DFT results

With a device simulation on DFT inputs, we obtain for Ga3LaO6 (C2/c) (wavelength: 213, thickness: 1200, diameter: 40, bias: 3, gap: HSE06, bands: semilocal, electron mobility: 122) (remark: with an input set by hand) a photodiode electron mobility μ_n of 122.0 cm2/V·s.

With AMSET (on r²SCAN's bands), we obtain for chalcopyrite ZnGeAs2 (wavelength: 630, thickness: 500, diameter: 5, bias: 0, gap: HSE06, bands: semilocal, shift: 0.16) (remark: with an input set by hand) a photodiode electron mobility μ_n of 14940.7 cm2/V·s and a μ_p in the photodiode of 680.1 cm2/V·s.

With AMSET (on r²SCAN's bands), we obtain for SiS2 (Pna2_1) (wavelength: 248, thickness: 2000, diameter: 50, bias: 3, gap: HSE06, bands: semilocal) a photodiode electron mobility μ_n of 22.5 cm2/V·s and a μ_p in the photodiode of 13.7 cm2/V·s.

Calculations on Ga4As2S3 (Cmc2_1) (wavelength: 266, thickness: 1200, diameter: 40, bias: 3, gap: HSE06, bands: semilocal) with AMSET (on r²SCAN's bands) yield a photodiode electron mobility μ_n of 397.4 cm2/V·s and a μ_p in the photodiode of 27.7 cm2/V·s.

With AMSET (on HSE06's bands), we obtain for Te4Se (P3_121) (wavelength: 940, thickness: 600, diameter: 5, bias: 1.2, gap: HSE06, bands: hse06) a photodiode electron mobility μ_n of 1046.2 cm2/V·s and a μ_p in the photodiode of 362.2 cm2/V·s.

Calculations on La2Sn2O7 (Fd-3m) (wavelength: 193, thickness: 1200, diameter: 40, bias: 3, gap: HSE06, bands: semilocal) with AMSET (on r²SCAN's bands) yield a photodiode electron mobility μ_n of 85.1 cm2/V·s and a μ_p in the photodiode of 7.3 cm2/V·s.

Calculations on LaInB2O6 (R-3) (wavelength: 193, thickness: 1200, diameter: 40, bias: 3, gap: HSE06, bands: semilocal) with AMSET (on r²SCAN's bands) yield a photodiode electron mobility μ_n of 10.3 cm2/V·s and a μ_p in the photodiode of 1.4 cm2/V·s.

With AMSET (on r²SCAN's bands), we obtain for Ba4P6N12S (I-43m) (wavelength: 248, thickness: 2000, diameter: 50, bias: 3, gap: HSE06, bands: semilocal) a photodiode electron mobility μ_n of 143.1 cm2/V·s and a μ_p in the photodiode of 7.6 cm2/V·s.

With AMSET (on r²SCAN's bands), we obtain for InGeAsS (P3m1) (wavelength: 580, thickness: 500, diameter: 5, bias: 0, gap: HSE06, bands: semilocal, shift: 0.1) (remark: with an input set by hand) a photodiode electron mobility μ_n of 551.4 cm2/V·s and a μ_p in the photodiode of 224.0 cm2/V·s.

With AMSET (on HSE06's bands), we obtain for As2TeSe2 (C2/m) a photodiode electron mobility μ_n of 179.5 cm2/V·s and a μ_p in the photodiode of 51.7 cm2/V·s.

Calculations on cubic Y2O3 (wavelength: 193, thickness: 2000, diameter: 50, bias: 3, gap: HSE06, bands: semilocal) with AMSET (on r²SCAN's bands) yield a photodiode electron mobility μ_n of 88.9 cm2/V·s and a μ_p in the photodiode of 18.6 cm2/V·s.

Calculations on Al2MgS4 (I-4) (wavelength: 248, thickness: 2000, diameter: 50, bias: 3, gap: HSE06, bands: semilocal) with AMSET (on r²SCAN's bands) yield a photodiode electron mobility μ_n of 82.0 cm2/V·s and a μ_p in the photodiode of 2.2 cm2/V·s.